Computed values

At the level of a mean-field microkinetic model on r2SCAN+rVV10//rev-vdW-DF2 (worse than guessing on published processes), the [Cu(Me-amd)]2 + H2O thermal ALD process for Cu on Cu(111) (doses: 10 Pa for 2 s then 100 Pa for 10 s, with 5 s purges, Me-amd: N,N'-dimethylacetamidinate) (remark: this model missed its lab check; the precursor already loosens a ligand as it lands; the model has no sink for the precursor's carbon, so any that stays limits growth; unlimited, CVD-like growth from an endless supply of gas) shows a net Cu growth per cycle (100 °C) of 1.7 atoms/nm², a net Cu growth per cycle (200 °C) of 72 atoms/nm² and a net Cu growth per cycle (300 °C) of 34000 atoms/nm².